When Co3Ni (R-3m) is calculated with RPA@PBEsol (remark: doubtful: it includes the strain energy of another functional's geometry), the formation energy is 0.00 eV per atom.

We ran GGA-PBEsol on pyrite-type PdS2 (Pa-3) (at 4 GPa) and found that its reflectance at 589 nm is 32.23 %, its index of refraction n for 589 nm light is 3.038, its index of refraction n for 193 nm light is 2.012 and its imaginary part of the refractive index at 193 nm is 1.190.

We ran r²SCAN on Pt7Pd (Fm-3m) (+2.25% biaxial strain in the (001) plane) and found that its average volume per atom is 15.4 Å³ per atom.

We ran MACE-MPA-0 (machine-learned potential) on Nb2TiTaC4 (P3m1) (remark: without LO-TO splitting) and found that its highest phonon wavenumber at q = 0 (without LO–TO splitting) is 589 1/cm.